DFT results

Nb3S4 (P-3m1), Sb_Nb defect (site 1 of 2), 1-in-12 replacement by r²SCAN -> density of states within about 0.4 eV of the Fermi level 0.343 states/eV per atom
AlPtCo5Mo (Amm2) by HSE -> density of states within about 0.4 eV of the Fermi level 0.370 states/eV per atom, spin polarisation near the Fermi level -5.83 %, largest spin moment on one atom 1.903 μB
Al3NiHf2 (R-3m), Zr_Hf defect, 1-in-8 replacement by r²SCAN -> density of states within about 0.4 eV of the Fermi level 0.737 states/eV per atom
ZnTi2Sb3 (P-4m2) by HISS -> density of states within about 0.4 eV of the Fermi level 0.460 states/eV per atom
B2 FeCo (Pm-3m), In_Fe defect, 1-in-16 replacement by LDA -> density of states within about 0.4 eV of the Fermi level 1.016 states/eV per atom, spin polarisation near the Fermi level -64.28 %, net spin moment of the cell 65.56 μB, largest spin moment on one atom 2.592 μB
RuNi4Al5 (P4/m), neutral Ru-on-Ni antisite, 30-atom cell by HSEsol -> density of states within about 0.4 eV of the Fermi level 0.316 states/eV per atom
NiRh2YB (P2/m) by HISS -> density of states within about 0.4 eV of the Fermi level 0.075 states/eV per atom
YCaTeSe (R3m) by WC -> density of states within about 0.4 eV of the Fermi level 0.400 states/eV per atom